Calculated properties

* Si-terminated C54 TiSi2(111) slab with Ru substituted at one Si site 0.6 Å below the surface, a < b < c setting, Ru relaxes off-site: rev-vdW-DF2 (remark: the clean surface is partly reconstructed; metastable, as a structure with a displaced host atom lies lower) height h of Ru above the top atoms of the bare surface -1.64 angstrom, Ru off-centering distance 1.04 angstrom, Ru–Si NN distance 2.28 angstrom, Ru–Ti NN distance 2.56 angstrom, partial charge on Ru from Bader analysis -1.54 e, maximum host-atom displacement Δr_max 0.34 angstrom